Computed values

Within PBEsol, ZrNb3Al2C2 (P3m1) (at 1.5 GPa) is found to have a density of states within about 0.2 eV of the Fermi energy of 0.387 states/eV per atom.
Within PBEsol, Ga6P4SbAs (Cm) is found to have a V/N of 22 Å^3/atom.